ZnCdGePbAs4 (space group C2, monoclinic) by PET-MAD-S 1.6 (machine-learned potential) => ΔE_mix vs. I-42m Zn2GePbAs4 and I-42m Cd2GePbAs4 3.097 meV atom⁻¹